Calculated properties

Crystal & Space group & Case & Method & Remark & EA [eV] \\
\hline
BaCaS2 & P63/mmc & (11-20) surface plane, 10.4 Å film & MGGAC & - & 1.38 \\
MgZn2Te3 & I-4m2 & (100) surface plane, 4.4 Å film & DFT (PBEsol) & - & 3.21 \\
Ge2Si3 & C2/c & (001) surface plane, 9.3 Å film, hydrogen-capped & r2SCAN meta-GGA & - & 3.37 \\
RbBr2Cl & Cm & (010) surface, 5.1 Å film & DFT (PBEsol) & - & 4.17 \\
copper(III) fluoride (CuF3) & - & isolated sheet & HISS & - & 8.11 \\
zinc diarsenide (ZnAs2) & P43212 & (001) surface plane, 9.7 Å film & r2SCAN meta-GGA & - & 3.58 \\
PbClBr & Pnma & (110) surface plane, 5.9 Å film & HSE06 hybrid DFT & - & 2.99 \\
CsAuTe & Pmma & (001) surface, 14.5 Å film & HSE06 hybrid DFT & - & 1.95 \\
Pb2CdO2Cl2 & C2/m & isolated sheet, 2 layers & r2SCAN+rVV10 & - & 3.02 \\
CsBr2 & I4/mmm & (100) surface plane, 12.2 Å film & sX-LDA & - & 3.69 \\
Si2CGe & Cm & (010) surface plane, 6.6 Å film & DFT (PBEsol) & - & 4.46 \\
silicon monoselenide (SiSe) & Cmc21 & isolated sheet, 3 layers & r2SCAN+D3(BJ) & - & 4.16 \\
Rb2NiH4 & I4/mmm & (100) surface plane, 14.6 Å film & HSE06 hybrid DFT & - & 1.66 \\
thallium(III) fluoride (TlF3) & Pnma & (010) surface plane, 3.5 Å film & HSE06 hybrid DFT & - & 6.63 \\
Al5P2AsSb2 & Imm2 & (100) surface, 4.1 Å film & r2SCAN meta-GGA & - & 3.61 \\
SrIn2P2 & R-3m & (11-20) surface plane, 4.1 Å film & SOGGA & - & 2.66 \\
scandium(III) telluride (Sc2Te3) & P21/m & (010) surface plane, 4.1 Å film & DFT (PBEsol) & - & 4.26 \\
cesium hexachlororuthenate(IV) (Cs2RuCl6) & Fm-3m & (110) surface plane, 7.2 Å film & HSE06 hybrid DFT & - & 5.14 \\
NiGaO3 & R-3 & (001) surface plane, 8.8 Å film & r2SCAN meta-GGA & - & 5.17 \\
CsO & Cmce & (110) surface, 13.3 Å film & HSE12s & - & 0.72 \\
In3GaSe3S & - & neutral Se-on-S antisite in a sheet, 32-atom cell & HISS & doubtful & 4.07 \\
CdZnTe2 & Pmc21 & (010) surface plane, 7.7 Å film & r2SCAN meta-GGA & - & 3.39 \\
YScN2 & C2/m & (010) surface plane, 9.9 Å film & DFT (PBEsol) & - & 2.59 \\
HfTiS4 & C2/m & sheet, 2 layers & SCAN+rVV10 & - & 5.71 \\
KAg2SbSe4 & I-42m & (100) surface, 7.0 Å film & HSE06 hybrid DFT & - & 3.70 \\
Ba2Cu2O3 & - & (100) surface slab, about 13 Å thick (on the ordered crystal's own axes), with Sr for the outermost Ba & rev-vdW-DF2 & - & 2.48 \\
Lu2S2Te & Immm & (010) surface plane, 13.1 Å film & HISS & - & 3.15 \\
CaTiN2 & Pmmn & (100) surface plane, 7.2 Å film & r2SCAN meta-GGA & - & 1.93 \\
magnesium orthosilicate (Mg2SiO4) & Fddd & (010) surface plane, 11.6 Å film & r2SCAN meta-GGA & - & 3.17 \\
CrAsTe & Pca21 & (100) surface, 9.4 Å film & DFT-LDA & - & 4.95 \\
Ag2HgGeSe4 & I-42m & (100) surface, 14.7 Å film & r2SCAN meta-GGA & - & 5.37 \\
Sb4SSeTe4 & - & neutral Te vacancy defect (VTe) (site 1 of 4) in a sheet, 20-atom cell & HSE06 hybrid DFT & doubtful & 4.28 \\